First-principles data

Ti2SSe3 (space group P3m1) by PBE+D3(BJ) → mean atomic volume 19.9 Å³ per atom
trigonal Mo2 S3 Te1 (space group P3m1, #156), uniaxial strain ε = -0.5% along [11-20] by rVV10 → unit cell dimension a 3.305 angstrom, lattice parameter c 12.87 angstrom, ρ 5.686 g/cm^3, mean NN distance 2.495 angstrom, shortest Mo–X distance (X in the first shell) 2.434 angstrom, distance from Mo to its farthest first-shell neighbor 2.743 angstrom
rhombohedral bismuth aluminum oxide (BiAlO3) (space group R3m, #160) by GLLB-SC → conduction-band effective mass 0.35 m_0
rhombohedral magnesium nickel iron oxide (MgNiFe4O8) (space group R3m, #160), under 3 GPa by PBE → volume change -1.833 %
Li2CuBr3 (space group P-3m1) by PBEsol → mean atomic volume 19.3 Å³ per atom
Ga5P4As (space group I-4m2) by GFN1-xTB (tight binding) (remark: without LO-TO splitting) → highest optical phonon frequency at Γ 341 1/cm
WMo2S6, sheet, +1.2% biaxial strain in its plane by HSE06 → ionization potential 6.25 eV
hexagonal tantalum niobium nitride (TaNbN2) (space group P-6m2, #187) by PBE (remark: without LO-TO splitting) → highest optical phonon frequency at Γ 595 1/cm
NbWGeSi3 (space group Cm), at 4 GPa by r2SCAN → unit cell dimension a 8.638 angstrom, lattice constant b 3.247 angstrom, lattice parameter c 6.507 angstrom, ρ 8.503 g/cm^3, mean NN distance 2.624 angstrom, shortest Nb–X distance (X in the first shell) 2.658 angstrom
cubic PbHfO3 (space group Pm-3m, #221) by PBEsol → conduction-band effective mass 0.26 m_0
BeO (space group Fm-3m) by PBEsol (remark: doubtful) → ε(0) 176.9; vs lab value: BeO (P63mc): static permittivity = 6.6 (at 10 GHz)
cubic YAg4In intermetallic (space group F-43m, #216) by PET-OMat-S (machine-learned potential) → mean atomic volume 20.6 Å³ per atom